DFT results

At the DFT-r2SCAN level, rhombohedral SrCuZnGa (R3m) shows an interband contribution to ε2 at 0.5 eV of 29, an interband contribution to ε2 at 0.75 eV of 34, an interband contribution to ε2 at 1 eV of 38, an interband contribution to ε2 at 1.25 eV of 17, an interband contribution to ε2 at 1.5 eV of 12 and an interband contribution to ε2 at 2 eV of 6.9. At the DFT-r2SCAN level, orthorhombic V3W3B8 (Pmm2) shows a single-crystal elastic constant C44 of 242 GPa, a single-crystal elastic constant C55 of 247 GPa and a single-crystal elastic constant C66 of 258 GPa. According to DFT-r2SCAN, tetragonal Fe2Ge3 (P-4c2) has a nearest-neighbour Fe–Ge distance of 2.32 angstrom. According to DFT-r2SCAN, tetragonal LaIr2SnSb (P4/nmm) has an interband contribution to ε2 at 3 eV of 11 and an interband contribution to ε2 at 5 eV of 8.5. According to r²SCAN+rVV10, trigonal BaSrAu2Sb2 (P-3m1) has a DOS at EF of 0.031 per eV per atom. According to DFT-r2SCAN, rhombohedral Sc2Co3Pt (R-3m) has a bare intraband plasma frequency ħω_p of 3.31 eV, a minimum unscreened plasma energy over polarizations of 3.02 eV, a lowest-energy plasmon of 11.53 eV, a plasmonic quality factor −ε1/ε2 at 633 nm of 0.25, a fraction of incident sunlight absorbed by an opaque specimen of 39 % and a light transmittance τv of a 10 nm layer of 21 %. At the DFT-r2SCAN level, KCr(SeO4)2 (C2/m) shows a site-averaged Cr spin moment (incl. induced contributions) of 3 Bohr magnetons. At the DFT-r2SCAN level, tetragonal LaMg8Cu4 (I4/mmm) (remark: metallic, and in good metals electrons carry most of the heat) shows a bulk-to-shear modulus ratio of 2.45, a vl of 4.74 km s⁻¹, a sound velocity vT (shear mode) of 2.44 km s⁻¹, a Debye sound velocity vD of 2.73 km s⁻¹, a Debye temperature of 305 K and a κph,min of 0.75 W/m·K.